Calculated properties

According to DFT (PBEsol), gamma-Ge3N4 (remark: doubtful) has a total-energy difference E − E_P63/m of 17.62 meV per atom.
According to DFT (PBE), beta-Si3N4 in P63/m (started as P63) (remark: doubtful: it includes the strain energy of another functional's geometry) has a total-energy difference E − E_P63/m of -0.01 meV per atom.